DFT results

formula & method & remark & insulator density [g/cm^3] & electronic dielectric constant of the gate insulator \\
\hline
amorphous ErScO3 on 4H-SiC & r2SCAN & a learned potential made the glass & 6.27 & 3.90 \\